Simulation summary

When YNiCu2 (space group Cmcm) is calculated with r2SCAN, the unscreened plasma energy of free electrons is 3.98 eV, the least unscreened plasma energy over polarisations is 2.48 eV, the lowest plasmon is 12.56 eV, the plasmonic quality −ε1/ε2 at 633 nm is 0.13, the sunlight absorbed by an opaque piece is 37 % and the daylight through a 10 nm film is 23 %.
When tetragonal WPt$_{12}$Zn$_{3}$ (space group P4/mmm) is calculated with r2SCAN, the unscreened plasma energy of free electrons is 3.68 eV, the least unscreened plasma energy over polarisations is 2.66 eV, the plasmonic quality −ε1/ε2 at 633 nm is 0.29, the sunlight absorbed by an opaque piece is 34 %, the daylight through a 10 nm film is 15 % and the width of hyperbolic range is 0.00 eV.
When tetragonal ZrAl$_{2}$Si (space group I$\bar{4}$m2) is calculated with r2SCAN, the unscreened plasma energy of free electrons is 2.75 eV, the least unscreened plasma energy over polarisations is 2.13 eV, the lowest plasmon is 17.35 eV, the sunlight absorbed by an opaque piece is 45 %, the daylight through a 10 nm film is 16 % and the width of hyperbolic range is 0.00 eV.
When tetragonal Ti$_{2}$RhPd (space group P4/mmm) is calculated with r2SCAN, the unscreened plasma energy of free electrons is 4.11 eV, the least unscreened plasma energy over polarisations is 3.05 eV, the lowest plasmon is 11.03 eV, the plasmonic quality −ε1/ε2 at 633 nm is 0.25, the sunlight absorbed by an opaque piece is 39 % and the daylight through a 10 nm film is 27 %.
When Chevrel-phase HgMo$_{6}$S$_{8}$ is calculated with r2SCAN, the unscreened plasma energy of free electrons is 1.72 eV, the lowest plasmon is 22.08 eV, the sunlight absorbed by an opaque piece is 58 %, the daylight through a 10 nm film is 27 %, the width of hyperbolic range is 0.00 eV and the mean interband ε2 from 800 to 2500 nm is 9.0.
We ran r2SCAN on orthorhombic Ca$_{3}$Zn$_{4}$Ga$_{4}$ (space group Immm) and found that its unscreened plasma energy of free electrons is 5.12 eV, its least unscreened plasma energy over polarisations is 3.69 eV, its lowest plasmon is 12.74 eV, its plasmonic quality −ε1/ε2 at 633 nm is 0.47, its sunlight absorbed by an opaque piece is 35 % and its daylight through a 10 nm film is 36 %.
When tetragonal La$_{3}$ZnGa$_{2}$ (space group P4/mmm) is calculated with r2SCAN, the unscreened plasma energy of free electrons is 3.34 eV, the lowest plasmon is 12.31 eV, the plasmonic quality −ε1/ε2 at 633 nm is 0.07, the sunlight absorbed by an opaque piece is 38 %, the daylight through a 10 nm film is 18 % and the width of hyperbolic range is 0.00 eV.
When tetragonal Y$_{2}$Ni$_{3}$PdAs$_{4}$ (space group P$\bar{4}$m2) is calculated with r2SCAN, the unscreened plasma energy of free electrons is 3.91 eV, the least unscreened plasma energy over polarisations is 3.11 eV, the lowest plasmon is 17.62 eV, the sunlight absorbed by an opaque piece is 44 %, the daylight through a 10 nm film is 27 % and the width of hyperbolic range is 0.00 eV.
We ran r2SCAN on tetragonal AgMnOTe (space group P4/nmm) and found that its unscreened plasma energy of free electrons is 3.62 eV, its least unscreened plasma energy over polarisations is 0.10 eV, its lowest plasmon is 1.91 eV, its width of clear window above plasmon is 0.07 eV, its sunlight absorbed by an opaque piece is 52 % and its daylight through a 10 nm film is 75 %.
We ran r2SCAN on tetragonal Ca$_{2}$Zn$_{4}$In$_{3}$Ga (space group P$\bar{4}$m2) and found that its unscreened plasma energy of free electrons is 6.10 eV, its least unscreened plasma energy over polarisations is 5.54 eV, its lowest plasmon is 11.88 eV, its plasmonic quality −ε1/ε2 at 633 nm is 0.10, its sunlight absorbed by an opaque piece is 36 % and its daylight through a 10 nm film is 21 %.
We ran r2SCAN on tetragonal Ca$_{2}$Rh$_{3}$PdAs$_{4}$ (space group P$\bar{4}$m2) and found that its unscreened plasma energy of free electrons is 4.18 eV, its least unscreened plasma energy over polarisations is 2.94 eV, its lowest plasmon is 17.16 eV, its plasmonic quality −ε1/ε2 at 633 nm is 0.56, its sunlight absorbed by an opaque piece is 41 % and its daylight through a 10 nm film is 44 %.
We ran r2SCAN on hexagonal La$_{3}$IrIn$_{3}$Sn$_{2}$ (space group P$\bar{6}$2m) and found that its unscreened plasma energy of free electrons is 2.49 eV, its least unscreened plasma energy over polarisations is 2.26 eV, its lowest plasmon is 12.68 eV, its sunlight absorbed by an opaque piece is 48 %, its daylight through a 10 nm film is 22 % and its width of hyperbolic range is 0.00 eV.
We ran r2SCAN on GdCoAl5 (space group P4/mmm) and found that its unscreened plasma energy of free electrons is 3.72 eV, its lowest plasmon is 15.85 eV, its sunlight absorbed by an opaque piece is 46 %, its daylight through a 10 nm film is 22 % and its mean interband ε2 from 800 to 2500 nm is 25.
When La2Pt3 (space group Cmce) is calculated with r2SCAN, the unscreened plasma energy of free electrons is 2.28 eV, the least unscreened plasma energy over polarisations is 1.99 eV, the lowest plasmon is 11.28 eV, the sunlight absorbed by an opaque piece is 47 %, the daylight through a 10 nm film is 26 % and the width of hyperbolic range is 0.00 eV.
When orthorhombic Ce$_{2}$OsN$_{3}$ (space group Immm) is calculated with r2SCAN, the unscreened plasma energy of free electrons is 3.44 eV, the least unscreened plasma energy over polarisations is 0.75 eV, the lowest plasmon is 13.95 eV, the plasmonic quality −ε1/ε2 at 633 nm is 0.54, the sunlight absorbed by an opaque piece is 48 % and the daylight through a 10 nm film is 43 %.
When ZrNb3Ru4 (space group Pmmm) is calculated with r2SCAN, the unscreened plasma energy of free electrons is 5.15 eV, the least unscreened plasma energy over polarisations is 4.36 eV, the lowest plasmon is 11.28 eV, the sunlight absorbed by an opaque piece is 40 %, the daylight through a 10 nm film is 15 % and the width of hyperbolic range is 0.00 eV.